DFT results

r2SCAN+rVV10 gives MgCdTeSe (space group No. 24) a bulk modulus K of 46 GPa.

r²SCAN predicts that Sr2Zn4Ge3Si (space group P-4m2) has a bulk modulus K of 67 GPa.

r²SCAN gives Ni3MnSe6 (space group R3) a bulk modulus K of 82 GPa.

r2SCAN+rVV10 gives BiRh2Te2 (space group P63/mmc) a bulk modulus K of 67 GPa.

r²SCAN gives M-fergusonite dysprosium tantalate a bulk modulus K of 169 GPa.

r²SCAN predicts that SrCuGaAl (space group No. 160) has a bulk modulus K of 56 GPa.

r²SCAN gives ScRhGaAl4 (space group No. 123) a bulk modulus K of 109 GPa.

r²SCAN predicts that Ta2MoMn (space group No. 51) has a bulk modulus K of 244 GPa.

r²SCAN gives Ba5Rh2Ag (space group I4/mcm) a bulk modulus K of 22 GPa.

r2SCAN+rVV10 predicts that YBiTe3 (space group R3m) has a bulk modulus K of 30 GPa.

r2SCAN+rVV10 predicts that C6H14CuN2O6 (space group P21) has a bulk modulus K of 21 GPa.

r²SCAN gives BaMg2IrZn (space group No. 123) a bulk modulus K of 57 GPa.